DFT results

crystal, symmetry, method, result
triclinic Ca2La2MgTi3O12, P1, r2SCAN, elastic tensor component C24 -10.9 GPa; elastic tensor component C25 -2.5 GPa; elastic tensor component C26 -10.8 GPa; elastic tensor component C34 -3.6 GPa; elastic tensor component C35 -0.9 GPa; elastic tensor component C36 -1.4 GPa
monoclinic YGaAl, C2/m, r2SCAN, elastic tensor component C11 168 GPa; elastic tensor component C12 44.6 GPa; elastic tensor component C13 23.6 GPa; elastic tensor component C22 160 GPa; elastic tensor component C23 62.9 GPa; elastic tensor component C33 147 GPa
monoclinic Ta2PtSe2S4, C2/m, r²SCAN+rVV10, elastic tensor component C44 18.1 GPa; elastic tensor component C55 19.6 GPa; elastic tensor component C66 12.2 GPa; elastic tensor component C15 2.9 GPa; elastic tensor component C25 3.9 GPa; elastic tensor component C35 24.1 GPa
monoclinic Ca8ZnGa2, C2/m, r2SCAN, elastic tensor component C11 42.1 GPa; elastic tensor component C12 16.9 GPa; elastic tensor component C13 12.3 GPa; elastic tensor component C22 54.5 GPa; elastic tensor component C23 20.4 GPa; elastic tensor component C33 45.5 GPa
triclinic Np2Cl8F, P-1, r²SCAN+rVV10, elastic tensor component C24 -2.3 GPa; elastic tensor component C25 -4.0 GPa; elastic tensor component C26 4.7 GPa; elastic tensor component C34 -9.7 GPa; elastic tensor component C35 -11.4 GPa; elastic tensor component C36 4.9 GPa
monoclinic Sc2Hf2N3, C2/m, r2SCAN, elastic tensor component C11 384 GPa; elastic tensor component C12 95.3 GPa; elastic tensor component C13 105 GPa; elastic tensor component C22 417 GPa; elastic tensor component C23 92.5 GPa; elastic tensor component C33 334 GPa
monoclinic Y4SiSbSe2, P2/m, r²SCAN+rVV10, elastic tensor component C46 19.1 GPa
rhombohedral MnFe6Co, R-3m, r2SCAN, elastic tensor component C11 319 GPa; elastic tensor component C12 116 GPa; elastic tensor component C13 73.2 GPa; elastic tensor component C33 337 GPa; elastic tensor component C44 81.7 GPa; elastic tensor component C14 -38.9 GPa
triclinic Ba3Sr4Ca5, P-1, r2SCAN, elastic tensor component C44 8.2 GPa; elastic tensor component C55 3.4 GPa; elastic tensor component C66 4.0 GPa; elastic tensor component C14 -1.1 GPa; elastic tensor component C15 2.8 GPa; elastic tensor component C16 1.3 GPa
monoclinic TiSnSe4, P2/m, r²SCAN+rVV10, elastic tensor component C46 -0.5 GPa
orthorhombic BaLaAuSe2S, Cmcm, r²SCAN+rVV10, elastic tensor component C11 103 GPa; elastic tensor component C12 37.8 GPa; elastic tensor component C13 26.1 GPa; elastic tensor component C22 72.2 GPa; elastic tensor component C23 37.4 GPa; elastic tensor component C33 102 GPa
monoclinic Sr2Co2Ge2N, C2/m, r2SCAN, elastic tensor component C11 74.4 GPa; elastic tensor component C12 54.0 GPa; elastic tensor component C13 33.8 GPa; elastic tensor component C22 127 GPa; elastic tensor component C23 21.3 GPa; elastic tensor component C33 159 GPa